Simulation summary

formula, system, method, remark, "core-level C 1s binding energy (from the vacuum level of the adsorbate-free surface, calibrated to one measured line) [eV]"
"hydroxylated α-cristobalite SiO2(101) (single silanols, 4.9 OH/nm²)", "C atom (in C8H21HfN2O2; bonded to 2 H, N and C; one of 2 alike) of the adsorbed product of the step O-Hf(NEtMe)3* + glycol → O-Hf(NEtMe)2(OCH2CH2OH)* + HNEtMe (earlier: Hf(NEtMe)4 binds at O-H and loses NEtMe as HNEtMe), coverage 0.61 per nm²", PBEsol ΔSCF on r²SCAN+rVV10 geometries, "its lab check passed, but had no case like this; the product may have lower forms", 290.83